Calculations on the surface reaction RhF₆_ads → RhF₅_ads + F_ads on single-crystal Rh(111) with r²SCAN+rVV10//rev-vdW-DF2 (remark: the same calculation in rev-vdW-DF2 missed its lab check; the energy of spin polarization is rev-vdW-DF2's; the slab's lower magnetic state isn't used) yield an intrinsic activation energy of the surface step, from the adsorbed reactant of 0.07 eV.